- orthorhombic SmMnSi$_{2}$(1 3 1) surface in Cmcm, No. 63: DFT (r2SCAN) vacuum work function 4.16 eV
- hexagonal BaCuSi in P6$_{3}$/mmc, No. 194: r2SCAN+rVV10 E$_{form}$ -0.31 eV per atom
- monoclinic Ti$_{2}$TaO$_{2}$N in Pm, No. 6: DFT (r2SCAN) volume per atom 10.6 A^3/atom
- monoclinic Ba$_{2}$AuI$_{3}$ in P2$_{1}$/m, No. 11: hybrid DFT (HSE06) computed E$_{gap}$ 2.00 eV
- hexagonal HfSe in P$\bar{6}$m2, No. 187: DFT (r2SCAN) shear modulus μ 83 GPa, Young's modulus 206 GPa
- rhombohedral Y$_{2}$Ga$_{2}$Sb in R$\bar{3}$m, No. 166, no spin: DFT (r2SCAN) D$_{calc}$ 5.98 g/cm^3, cohesive energy 4.27 eV per atom, DOS at the Fermi level 0.347 per eV per atom
- orthorhombic SrLa$_{6}$Al$_{2}$ThN$_{6}$ in Amm2, No. 38: DFT (r2SCAN) shear modulus μ 49 GPa, Young's modulus 121 GPa
- Ba2Sr2Be2(CN2)3N2 in P4/mbm: DFT (r2SCAN) computed E$_{gap}$ 2.58 eV